r2SCAN with spin-orbit coupling run on BiSbTe3 (Pnma) finished: r2SCAN+SOC band gap = 0.18 eV
r2SCAN with spin-orbit coupling run on Mg2RuSn (P6_3/mmc) finished: r2SCAN+SOC band gap = 0.00 eV
r2SCAN with spin-orbit coupling run on scrutinyite (lead dioxide) finished: r2SCAN+SOC band gap = 0.00 eV
r2SCAN with spin-orbit coupling run on Al4Sb3As (P-43m) finished: r2SCAN+SOC band gap = 0.99 eV
r2SCAN with spin-orbit coupling run on ZrAsTe (Immm) finished: r2SCAN+SOC band gap = 0.00 eV